[r2SCAN+rVV10] SnF4(001), ligand transfer F* + TiCl4 → Cl* + TiFCl3, which hands Cl to a top Sn atom (originally bonded to 6 F; already with 2 Cl in place of as many F), 1.65 nm² cell: length of the newly formed Cl-Sn bond in the product = 2.49 angstrom